compound  symmetry  system  method  remark  result
KNaBa2Br6 (potassium sodium barium bromide)  R3, no. 146  -  DFT-r2SCAN  doubtful  directionally averaged hole effective mass (harmonic mean) 1.638 m0
Mg2SbAs3  Cmc21  at 1.5 GPa  DFT-PBEsol  -  directionally averaged hole effective mass (harmonic mean) 0.259 m0
Na3InCl6 (sodium indium chloride)  R-3, no. 148  -  TASK  doubtful  directionally averaged hole effective mass (harmonic mean) 6.478 m0
rocksaline WMgN2  -  -  DFT-PBEsol  -  directionally averaged hole effective mass (harmonic mean) 0.365 m0
TiCaAs2O8  C2/m, no. 12  in the CaTiP2O8 lattice  DFT-PBEsol  doubtful  directionally averaged hole effective mass (harmonic mean) 2.416 m0
Ca2MgS3 (calcium magnesium sulfide)  P-3m1, no. 164  -  WC  -  directionally averaged hole effective mass (harmonic mean) 0.495 m0; Voigt–Reuss–Hill shear modulus 43.29 GPa; Young's modulus (Voigt–Reuss–Hill average) 106.4 GPa; single-crystal elastic constant C11 119.5 GPa; single-crystal elastic constant C12 36.39 GPa
Ba2Al2O5  P4/mmm  -  DFT (LDA)  doubtful  directionally averaged hole effective mass (harmonic mean) 0.950 m0
TiCs2ClBr5  I4mm, no. 107  -  DFT-PBEsol  doubtful  directionally averaged hole effective mass (harmonic mean) 1.155 m0
CI3F3Si  C2/m  at 3 GPa  r²SCAN+D3(BJ)  -  directionally averaged hole effective mass (harmonic mean) 1.424 m0
h-boron nitride  P63/mmc, no. 194  uniaxially strained by -3.6% along [1-100]  GFN1-xTB (tight binding)  doubtful  directionally averaged hole effective mass (harmonic mean) 1.227 m0
Cs3RbSe2  Fmmm  -  DFT (LDA)  doubtful  directionally averaged hole effective mass (harmonic mean) 2.579 m0
In5AlP6 (indium aluminum phosphide)  Pm, no. 6  +2.25% (010) biaxial strain  DFT-PBEsol  -  directionally averaged hole effective mass (harmonic mean) 0.134 m0; E_strained − E_unstrained 10.23 meV/atom; average in-plane stress (tensile positive) 2.941 GPa
C16H28CuN2O2  C2/c  -  HSE06+D3(BJ)  doubtful  directionally averaged hole effective mass (harmonic mean) 5.741 m0
Mg4ZnS5 (magnesium zinc sulfide)  R3m, no. 160  uniaxially strained by -1.5% along [11-20]  DFT-PBEsol  -  directionally averaged hole effective mass (harmonic mean) 0.632 m0; E_strained − E_unstrained 0.985 meV/atom; uniaxial normal stress (compression negative) -0.914 GPa
K2NiF4-type Ca2GeO4  I4/mmm  +1.5% biaxial strain in the (100) plane, other dimensions held  DFT (LDA)  -  directionally averaged hole effective mass (harmonic mean) 1.254 m0
La3NbO7  Pnma  +2.4% biaxial strain in the (100) plane  DFT-PBEsol  -  directionally averaged hole effective mass (harmonic mean) 2.872 m0; E_strained − E_unstrained 10.40 meV/atom; average in-plane stress (tensile positive) 4.635 GPa
Li2Ta2SeTe3  P3m1  at 1 GPa  SCAN  -  directionally averaged hole effective mass (harmonic mean) 0.776 m0
Pb4CdSeTe4  Imm2, no. 44  -  DFT-PBEsol  doubtful  directionally averaged hole effective mass (harmonic mean) 0.157 m0
LiRbTeBr4Cl2  C2, no. 5  in the CsLiTeBr4Cl2 lattice  DFT (LDA)  doubtful  directionally averaged hole effective mass (harmonic mean) 5.536 m0
CBrAs  R3m  -  rVV10  -  directionally averaged hole effective mass (harmonic mean) 0.905 m0; single-crystal elastic constant C11 13.78 GPa; single-crystal elastic constant C12 8.15 GPa; single-crystal elastic constant C13 0.77 GPa; single-crystal elastic constant C33 41.76 GPa
HP1-silicon disulfide  -  ε = -3.6% along [001], all other strain components zero  BEEF-vdW  -  directionally averaged hole effective mass (harmonic mean) 1.522 m0; E_strained − E_unstrained 6.972 meV/atom; uniaxial normal stress (compression negative) -2.428 GPa
YBiO4 (yttrium bismuth oxide)  I41/amd, no. 141  -  DFT-PBEsol  doubtful  directionally averaged hole effective mass (harmonic mean) 1.546 m0
NiAs-type MgTe  P63/mmc  +1% uniaxial strain along [1-100], other dimensions held  GLLB-SC  -  directionally averaged hole effective mass (harmonic mean) 0.362 m0
Bi3SbS3  P21/m, no. 11  +1% (100) biaxial strain  DFT (LDA)  -  directionally averaged hole effective mass (harmonic mean) 0.352 m0
NaBaLaBr6 (sodium barium lanthanum bromide)  P3, no. 143  -  r²SCAN+D4  doubtful  directionally averaged hole effective mass (harmonic mean) 1.900 m0
WO3  P-421m  +0.5% biaxial strain in the (110) plane  DFT-PBEsol  doubtful  directionally averaged hole effective mass (harmonic mean) 1.675 m0
KRb5Ag2Br4 (potassium rubidium silver bromide)  C2/m, no. 12  ε = -2.25% along [100], all other strain components zero  DFT-HSE06  doubtful  directionally averaged hole effective mass (harmonic mean) 1.331 m0
AlGa4As3Sb2  Imm2, no. 44  2 GPa  DFT-r2SCAN  -  directionally averaged hole effective mass (harmonic mean) 0.132 m0
wolframite indium tantalate  -  -  mBJ  -  directionally averaged hole effective mass (harmonic mean) 2.411 m0
La3NOS2  C2/m, no. 12  -  DFT-r2SCAN  doubtful  directionally averaged hole effective mass (harmonic mean) 3.293 m0
InAlCuAgSe4  I-4, no. 82  -  HLE16  -  directionally averaged hole effective mass (harmonic mean) 0.501 m0
TaNbO5 (tantalum niobium oxide)  Pm, no. 6  +2.4% (001) biaxial strain  DFT-PBEsol  doubtful  directionally averaged hole effective mass (harmonic mean) 2.230 m0